Calculated properties

Pb₂Rb₂AsP [P3m1]; r²SCAN+rVV10; ⟨q_Bader⟩(Rb): 0.72 e; ⟨q_Bader⟩(Pb): 0.25 e; ⟨q_Bader⟩(As): -0.91 e; ⟨q_Bader⟩(P): -1.02 e
Pt₃IrSc₂Si₄ [P4̄m2]; r2SCAN; 400–700 nm absorption cross section per volume of a sphere in water in the small-particle limit: 14 μm²/μm³; 700–1350 nm absorption cross section per volume of a sphere in water in the small-particle limit: 6.5 μm²/μm³
VNb₃O₈ [Cm]; r²SCAN+U; d ln M/d ln V: 0.32; bulk modulus of elasticity: 148 GPa
Al₈Co₄Mg [I4/mmm]; r2SCAN (remark: metallic, and in good metals electrons carry most of the heat); ratio of bulk modulus to shear modulus: 1.68; longitudinal sound velocity vL: 7.34 km s⁻¹; transverse elastic wave velocity vt: 4.23 km s⁻¹; vm: 4.69 km s⁻¹; Debye temperature θD: 584 K; κ_min: 1.5 W m-1 K-1